{"formula": "beta-trisilicon tetranitride", "case": "phosphorus substitutional on silicon neighboring a hydrogen interstitial defect (P_Si–Hᵢ), charge -1, spin 1/2, about C1 symmetry, nucleus: P with 2 N at 1.74 to 1.76 Å, part of the defect and with the most spin", "xc": "DFT-HSE06", "remark": "this charge is never the stable one; the isotropic part lacks core polarization", "³¹P isotropic hyperfine interaction a_iso [MHz]": 303, "b(³¹P) (A∥ = a + 2b) [MHz]": 274}
{"formula": "zinc-blende gallium monophosphide", "case": "vacancy on the gallium sublattice (V_Ga), charge -1, spin 1, about C3v symmetry, nucleus: P with 4 Ga at 2.36 to 2.37 Å, 3.91 Å from the atom with the most spin, mean of 3 alike", "xc": "PBEsol on HSE06 geometries", "remark": "the isotropic part lacks core polarization; in a test radical the isotropic part was over 25% off the all-electron value", "³¹P isotropic hyperfine interaction a_iso [MHz]": 10.3, "b(³¹P) (A∥ = a + 2b) [MHz]": 6.13}
{"formula": "zinc-blende indium monophosphide", "sg": "F4̄3m", "case": "indium self-interstitial (Inᵢ), charge +2, spin 1/2, about Td symmetry, nucleus: P with 4 In at 2.54 to 2.57 Å, 6.46 Å from the atom with the most spin, mean of 12 alike", "xc": "r2SCAN on HSE06 geometries", "remark": "the isotropic part lacks core polarization", "³¹P isotropic hyperfine interaction a_iso [MHz]": 18.4, "b(³¹P) (A∥ = a + 2b) [MHz]": 3.88}
{"formula": "alpha-quartz silicon(IV) oxide", "sg": "P3₂21", "case": "magnesium substitutional on silicon neighboring a phosphorus substitutional on silicon (Mg_Si–P_Si), charge 0, spin 1/2, about C1 symmetry, nucleus: P with 4 O at 1.48 to 1.55 Å, part of the defect, 4.16 Å from the atom with the most spin", "xc": "DFT-HSE06", "remark": "HSE06, which gave the structure, may spread the hole too far; the isotropic part lacks core polarization", "³¹P isotropic hyperfine interaction a_iso [MHz]": -0.16, "b(³¹P) (A∥ = a + 2b) [MHz]": 0.38}